{"formula": "InAl3PAs3", "sg": "Pmm2", "case": "neutral P-on-In antisite, 32-atom cell, from the pure elements", "xc": "PET-MAD-S 1.6+D3(BJ) (machine-learned potential)", "defect formation energy [eV]": 2.2}